We ran r²SCAN on HSE06 geometries on Sc on Hf's site next to W on Hf's site in HfZrO4 [Pc] (polar orthorhombic phase, Hf and Zr in alternate (001) planes, charge 0, spin 1/2, about C1 symmetry, nucleus: W with 7 O at 1.94 to 2.23 Å, part of the defect and with the most spin) (remark: transition-metal guests' couplings missed their lab check; the orbital term is left out, and may be large; the isotropic part lacks core polarization; in a test radical the isotropic part was over 25% off the all-electron value) and found that its axial hyperfine parameter b for ¹⁸³W (with A∥ = a + 2b) is -30.9 MHz.